Computed values

gas-phase formation of Zn(C2H5)(SiH3) and C2H6 from Zn(C2H5)2 and SiH4 by silylation | ωB97M-V//ωB97X-D3(BJ) | Eckart-barrier tunneling enhancement factor at the highest saddle point at 100 °C 6.2 | Eckart-barrier tunneling enhancement factor at the highest saddle point at 200 °C 2.6 | Eckart-barrier tunneling enhancement factor at the highest saddle point at 300 °C 1.9 | Eckart-barrier tunneling enhancement factor at the highest saddle point at 400 °C 1.6
Ru(dmbd)(CO)2(g) + SiH2Cl2(g) → Ru(SiH2Cl)(dmbd)Cl(CO)2(g) (oxidative addition), dmbd: 2,3-dimethylbutadiene | ωB97M-V//ωB97X-D3(BJ) | Eckart-barrier tunneling enhancement factor at the highest saddle point at 100 °C 1 | Eckart-barrier tunneling enhancement factor at the highest saddle point at 200 °C 1 | Eckart-barrier tunneling enhancement factor at the highest saddle point at 300 °C 1 | Eckart-barrier tunneling enhancement factor at the highest saddle point at 400 °C 1
gas-phase reaction WF6 + Si(NH2)4 → W(NHSi(NH2)3)F5 + HF, second reactant: a molecular model of an amino group; surface modeled: silicon nitride | ωB97M-V//ωB97X-D3(BJ) (remark: another of the model's groups binds in the highest saddle, which may lie too low) | Eckart-barrier tunneling enhancement factor at the highest saddle point at 100 °C 1.2 | Eckart-barrier tunneling enhancement factor at the highest saddle point at 200 °C 1.1 | Eckart-barrier tunneling enhancement factor at the highest saddle point at 300 °C 1.1 | Eckart-barrier tunneling enhancement factor at the highest saddle point at 400 °C 1.1
gas-phase conversion of MoF6 to Mo(OOH)F5 via protonolysis by H2O2 with release of HF | ωB97M-V//ωB97X-D3(BJ) | Eckart-barrier tunneling enhancement factor at the highest saddle point at 100 °C 1.1 | Eckart-barrier tunneling enhancement factor at the highest saddle point at 200 °C 1.1 | Eckart-barrier tunneling enhancement factor at the highest saddle point at 300 °C 1 | Eckart-barrier tunneling enhancement factor at the highest saddle point at 400 °C 1
gas-phase reaction Hf(CH3O)3Cp + Si(NH2)4 → Hf(NHSi(NH2)3)(CH3O)2Cp + CH3OH, second reactant: a molecular model of an amino group; surface modeled: silicon nitride | ωB97M-V//ωB97X-D3(BJ) (remark: another of the model's groups binds in the highest saddle, which may lie too low) | Eckart-barrier tunneling enhancement factor at the highest saddle point at 100 °C 1 | Eckart-barrier tunneling enhancement factor at the highest saddle point at 200 °C 1 | Eckart-barrier tunneling enhancement factor at the highest saddle point at 300 °C 1 | Eckart-barrier tunneling enhancement factor at the highest saddle point at 400 °C 1
gas-phase reaction SiCl3(CH2CH2CH3) + Si(OH)3(Si(OH)3) → Si(OH)3(SiCl2(CH2CH2CH3)) + SiCl(OH)3, second reactant: a molecular model of an oxygen vacancy, which is an Si-Si bond; surface modeled: silica | ωB97M-V//ωB97X-D3(BJ) (remark: another of the model's groups binds in the highest saddle, which may lie too low) | Eckart-barrier tunneling enhancement factor at the highest saddle point at 100 °C 1 | Eckart-barrier tunneling enhancement factor at the highest saddle point at 200 °C 1 | Eckart-barrier tunneling enhancement factor at the highest saddle point at 300 °C 1 | Eckart-barrier tunneling enhancement factor at the highest saddle point at 400 °C 1
BCl3 + BH3 → BHCl2 + BH2Cl (gas-phase ligand exchange) | ωB97M-V//ωB97X-D3(BJ) | Eckart-barrier tunneling enhancement factor at the highest saddle point at 100 °C 1 | Eckart-barrier tunneling enhancement factor at the highest saddle point at 200 °C 1 | Eckart-barrier tunneling enhancement factor at the highest saddle point at 300 °C 1 | Eckart-barrier tunneling enhancement factor at the highest saddle point at 400 °C 1
the gas-phase abstraction Ir(EtCp)(chd) + CH3 → Ir(cyclo[C(CHCH3)CHCHCHCH])(chd) + CH4, chd: 1,3-cyclohexadiene | ωB97M-V//ωB97X-D3(BJ) | Eckart-barrier tunneling enhancement factor at the highest saddle point at 100 °C 8.2 | Eckart-barrier tunneling enhancement factor at the highest saddle point at 200 °C 3.4 | Eckart-barrier tunneling enhancement factor at the highest saddle point at 300 °C 2.3 | Eckart-barrier tunneling enhancement factor at the highest saddle point at 400 °C 1.8
WF5 + HF abstraction channel of the gas-phase H + WF6 reaction | ωB97M-V//ωB97X-D3(BJ) | Eckart-barrier tunneling enhancement factor at the highest saddle point at 100 °C 64 | Eckart-barrier tunneling enhancement factor at the highest saddle point at 200 °C 9 | Eckart-barrier tunneling enhancement factor at the highest saddle point at 300 °C 4 | Eckart-barrier tunneling enhancement factor at the highest saddle point at 400 °C 2.6
gas-phase abstraction Ir(acac)(cod) + H → Ir(cyclo[CH2CH2CHCHCH2CHCHCH])(acac) + H2, acac: acetylacetonate, cod: 1,5-cyclooctadiene | ωB97M-V//ωB97X-D3(BJ) | Eckart-barrier tunneling enhancement factor at the highest saddle point at 100 °C 3.1 | Eckart-barrier tunneling enhancement factor at the highest saddle point at 200 °C 2 | Eckart-barrier tunneling enhancement factor at the highest saddle point at 300 °C 1.6 | Eckart-barrier tunneling enhancement factor at the highest saddle point at 400 °C 1.4
MoO2Cl2 + SiH(CH3)3 → MoH(O)2Cl + SiCl(CH3)3 (gas-phase ligand exchange) | ωB97M-V//ωB97X-D3(BJ) | Eckart-barrier tunneling enhancement factor at the highest saddle point at 100 °C 1 | Eckart-barrier tunneling enhancement factor at the highest saddle point at 200 °C 1 | Eckart-barrier tunneling enhancement factor at the highest saddle point at 300 °C 1 | Eckart-barrier tunneling enhancement factor at the highest saddle point at 400 °C 1
gas-phase reaction HfCpCl3 + Si(NH2)4 → Hf(NHSi(NH2)3)Cl3 + CpH, second reactant: a molecular model of an amino group; surface modeled: silicon nitride | ωB97M-V//ωB97X-D3(BJ) (remark: another of the model's groups binds in the highest saddle, which may lie too low) | Eckart-barrier tunneling enhancement factor at the highest saddle point at 100 °C 2.7 | Eckart-barrier tunneling enhancement factor at the highest saddle point at 200 °C 1.8 | Eckart-barrier tunneling enhancement factor at the highest saddle point at 300 °C 1.5 | Eckart-barrier tunneling enhancement factor at the highest saddle point at 400 °C 1.4
the gas-phase protolysis In(CH3)3 + CH3OH → In(CH3O)(CH3)2 + CH4 | ωB97M-V//ωB97X-D3(BJ) | Eckart-barrier tunneling enhancement factor at the highest saddle point at 100 °C 3.4 | Eckart-barrier tunneling enhancement factor at the highest saddle point at 200 °C 2.1 | Eckart-barrier tunneling enhancement factor at the highest saddle point at 300 °C 1.7 | Eckart-barrier tunneling enhancement factor at the highest saddle point at 400 °C 1.4
gas-phase reaction Hf(CH3)2Cp2 + cyclo[OSiH2OSiH2OSiH2] → Hf(OSiH2OSiH2OSiH2(cyclo[CHCHCHCHCH]))(CH3)2Cp, second reactant: a molecular model of a siloxane ring of three Si; surface modeled: silica | ωB97M-V//ωB97X-D3(BJ) (remark: another of the model's groups binds in the highest saddle, which may lie too low) | Eckart-barrier tunneling enhancement factor at the highest saddle point at 100 °C 1 | Eckart-barrier tunneling enhancement factor at the highest saddle point at 200 °C 1 | Eckart-barrier tunneling enhancement factor at the highest saddle point at 300 °C 1 | Eckart-barrier tunneling enhancement factor at the highest saddle point at 400 °C 1
the gas-phase reaction CH3C(O)OH + Si(OCH3)(OSiH3)3 → CH3OH + Si(OSiH3)3(OC(O)(CH3)), second reactant: a molecular model of a methoxy group; surface modeled: silica | ωB97M-V//ωB97X-D3(BJ) | Eckart-barrier tunneling enhancement factor at the highest saddle point at 100 °C 1 | Eckart-barrier tunneling enhancement factor at the highest saddle point at 200 °C 1 | Eckart-barrier tunneling enhancement factor at the highest saddle point at 300 °C 1 | Eckart-barrier tunneling enhancement factor at the highest saddle point at 400 °C 1
VOCl3 + AlH3 → VH(O)Cl2 + AlH2Cl (gas-phase ligand exchange) | ωB97M-V//ωB97X-D3(BJ) | Eckart-barrier tunneling enhancement factor at the highest saddle point at 100 °C 1 | Eckart-barrier tunneling enhancement factor at the highest saddle point at 200 °C 1 | Eckart-barrier tunneling enhancement factor at the highest saddle point at 300 °C 1 | Eckart-barrier tunneling enhancement factor at the highest saddle point at 400 °C 1
the gas-phase reaction RuO4 + Si(OH)(OSiH3)3 → RuO3(OSi(OSiH3)3)(OH), second reactant: a molecular model of a lone silanol; surface modeled: silica | ωB97M-V//ωB97X-D3(BJ) | Eckart-barrier tunneling enhancement factor at the highest saddle point at 100 °C 1.8 | Eckart-barrier tunneling enhancement factor at the highest saddle point at 200 °C 1.4 | Eckart-barrier tunneling enhancement factor at the highest saddle point at 300 °C 1.3 | Eckart-barrier tunneling enhancement factor at the highest saddle point at 400 °C 1.2
bimolecular gas-phase addition step NH3 + MoO2Br2 → Mo(NH2O)(OH)Br2 | ωB97M-V//ωB97X-D3(BJ) | Eckart transmission coefficient κ at 100 °C (highest TS, triplet pathway) 1 | Eckart transmission coefficient κ at 200 °C (highest TS, triplet pathway) 1 | Eckart transmission coefficient κ at 300 °C (highest TS, triplet pathway) 1 | Eckart transmission coefficient κ at 400 °C (highest TS, triplet pathway) 1
reaction NbI5(g) + SiH3N(CH3)2(g) → Nb(N(CH3)2)I4(g) + SiH3I(g) (ligand exchange) | ωB97M-V//ωB97X-D3(BJ) | Eckart-barrier tunneling enhancement factor at the highest saddle point at 100 °C 1 | Eckart-barrier tunneling enhancement factor at the highest saddle point at 200 °C 1 | Eckart-barrier tunneling enhancement factor at the highest saddle point at 300 °C 1 | Eckart-barrier tunneling enhancement factor at the highest saddle point at 400 °C 1
gas-phase formation of CH3N(CH3)SiH2SiH3 and H2 from SiH3N(CH3)2 and SiH4 by silylation | ωB97M-V//ωB97X-D3(BJ) | Eckart-barrier tunneling enhancement factor at the highest saddle point at 100 °C 3.1 | Eckart-barrier tunneling enhancement factor at the highest saddle point at 200 °C 1.9 | Eckart-barrier tunneling enhancement factor at the highest saddle point at 300 °C 1.5 | Eckart-barrier tunneling enhancement factor at the highest saddle point at 400 °C 1.3
insertion reaction RhCl(PF3)2 + SiH2 → Rh(SiH2Cl)(PF3)2 in the gas phase | ωB97M-V//ωB97X-D3(BJ) | Eckart-barrier tunneling enhancement factor at the highest saddle point at 100 °C 1 | Eckart-barrier tunneling enhancement factor at the highest saddle point at 200 °C 1 | Eckart-barrier tunneling enhancement factor at the highest saddle point at 300 °C 1 | Eckart-barrier tunneling enhancement factor at the highest saddle point at 400 °C 1
gas-phase silylation Rh(cod)Cp + SiH4 → Rh(SiH3)(cod) + CpH, cod: 1,5-cyclooctadiene | ωB97M-V//ωB97X-D3(BJ) | Eckart-barrier tunneling enhancement factor at the highest saddle point at 100 °C 1 | Eckart-barrier tunneling enhancement factor at the highest saddle point at 200 °C 1 | Eckart-barrier tunneling enhancement factor at the highest saddle point at 300 °C 1 | Eckart-barrier tunneling enhancement factor at the highest saddle point at 400 °C 1
gas-phase reaction HfCp2Cl2 + SiH3NHSiH3 → Hf(N(SiH3)2)CpCl2 + CpH, second reactant: a molecular model of an imide bridge; surface modeled: silicon nitride | ωB97M-V//ωB97X-D3(BJ) | Eckart-barrier tunneling enhancement factor at the highest saddle point at 100 °C 3 | Eckart-barrier tunneling enhancement factor at the highest saddle point at 200 °C 1.9 | Eckart-barrier tunneling enhancement factor at the highest saddle point at 300 °C 1.5 | Eckart-barrier tunneling enhancement factor at the highest saddle point at 400 °C 1.4
gas-phase reaction Si(CH3)2(N(CH3)2)2 + SiH(NH2)3 → SiH(CH3)2(N(CH3)2) + Si(NH2)3(N(CH3)2), second reactant: a molecular model of a hydride on nitride; surface modeled: silicon nitride | ωB97M-V//ωB97X-D3(BJ) | Eckart-barrier tunneling enhancement factor at the highest saddle point at 100 °C 1 | Eckart-barrier tunneling enhancement factor at the highest saddle point at 200 °C 1 | Eckart-barrier tunneling enhancement factor at the highest saddle point at 300 °C 1 | Eckart-barrier tunneling enhancement factor at the highest saddle point at 400 °C 1
gas-phase reaction Ru(chd)(CO)2 + SiH3NHSiH3 → RuH(N(SiH3)2)(chd)(CO)2, second reactant: a molecular model of an imide bridge; surface modeled: silicon nitride; chd: 1,3-cyclohexadiene | ωB97M-V//ωB97X-D3(BJ) | Eckart-barrier tunneling enhancement factor at the highest saddle point at 100 °C 2.2 | Eckart-barrier tunneling enhancement factor at the highest saddle point at 200 °C 1.6 | Eckart-barrier tunneling enhancement factor at the highest saddle point at 300 °C 1.4 | Eckart-barrier tunneling enhancement factor at the highest saddle point at 400 °C 1.3
the gas-phase silylation HfI4 + Si2H6 → Hf(SiH3)I3 + SiH3I | ωB97M-V//ωB97X-D3(BJ) | Eckart-barrier tunneling enhancement factor at the highest saddle point at 100 °C 1 | Eckart-barrier tunneling enhancement factor at the highest saddle point at 200 °C 1 | Eckart-barrier tunneling enhancement factor at the highest saddle point at 300 °C 1 | Eckart-barrier tunneling enhancement factor at the highest saddle point at 400 °C 1
gas-phase formation of VO(SiH3)Cl2 and HCl from VOCl3 and SiH4 by silylation | ωB97M-V//ωB97X-D3(BJ) | Eckart-barrier tunneling enhancement factor at the highest saddle point at 100 °C 1.2 | Eckart-barrier tunneling enhancement factor at the highest saddle point at 200 °C 1.1 | Eckart-barrier tunneling enhancement factor at the highest saddle point at 300 °C 1.1 | Eckart-barrier tunneling enhancement factor at the highest saddle point at 400 °C 1.1
insertion reaction BBr3 + SiCl2 → BBr2SiBrCl2 in the gas phase | ωB97M-V//ωB97X-D3(BJ) | Eckart-barrier tunneling enhancement factor at the highest saddle point at 100 °C 1 | Eckart-barrier tunneling enhancement factor at the highest saddle point at 200 °C 1 | Eckart-barrier tunneling enhancement factor at the highest saddle point at 300 °C 1 | Eckart-barrier tunneling enhancement factor at the highest saddle point at 400 °C 1
gas-phase protolysis CoCp2 + HCl → CoCpCl + CpH | ωB97M-V//ωB97X-D3(BJ) | Eckart tunneling factor at the highest transition state (100 °C, doublet path) 1 | Eckart tunneling factor at the highest transition state (200 °C, doublet path) 1 | Eckart tunneling factor at the highest transition state (300 °C, doublet path) 1 | Eckart tunneling factor at the highest transition state (400 °C, doublet path) 1
the gas-phase reaction WF6 + Si(OCH3)(OSiH3)3 → W(OSi(OSiH3)3)F5 + CH3F, second reactant: a molecular model of a methoxy group; surface modeled: silica | ωB97M-V//ωB97X-D3(BJ) | Eckart-barrier tunneling enhancement factor at the highest saddle point at 100 °C 1.2 | Eckart-barrier tunneling enhancement factor at the highest saddle point at 200 °C 1.1 | Eckart-barrier tunneling enhancement factor at the highest saddle point at 300 °C 1.1 | Eckart-barrier tunneling enhancement factor at the highest saddle point at 400 °C 1.1
gas-phase protolysis CoCp(CO)2 + HCl → CoCl(CO)2 + CpH | ωB97M-V//ωB97X-D3(BJ) | Eckart transmission coefficient κ at 100 °C (highest TS, triplet pathway) 1 | Eckart transmission coefficient κ at 200 °C (highest TS, triplet pathway) 1 | Eckart transmission coefficient κ at 300 °C (highest TS, triplet pathway) 1 | Eckart transmission coefficient κ at 400 °C (highest TS, triplet pathway) 1
bimolecular gas-phase addition step HI + WOCl4 → W(OH)Cl4I | ωB97M-V//ωB97X-D3(BJ) | Eckart-barrier tunneling enhancement factor at the highest saddle point at 100 °C 4 | Eckart-barrier tunneling enhancement factor at the highest saddle point at 200 °C 2.2 | Eckart-barrier tunneling enhancement factor at the highest saddle point at 300 °C 1.7 | Eckart-barrier tunneling enhancement factor at the highest saddle point at 400 °C 1.5